{"formula": "CoAl", "sg": "Pm-3m", "case": "in uniaxial strain normal to (111), lateral lattice held", "xc": "DFT-r2SCAN", "remark": "run without spin, though a magnetic state lies lower at the highest stress", "separation of the cobalt–aluminum neighbours most extended by the load at 0% applied tensile strain [angstrom]": 2.442, "separation of the cobalt–aluminum neighbours most extended by the load at 1.2% applied tensile strain [angstrom]": 2.471, "separation of the cobalt–aluminum neighbours most extended by the load at 3% applied tensile strain [angstrom]": 2.515, "separation of the cobalt–aluminum neighbours most extended by the load at 6% applied tensile strain [angstrom]": 2.589, "separation of the cobalt–aluminum neighbours most extended by the load at 9% applied tensile strain [angstrom]": 2.662, "separation of the cobalt–aluminum neighbours most extended by the load at 12% applied tensile strain [angstrom]": 2.735}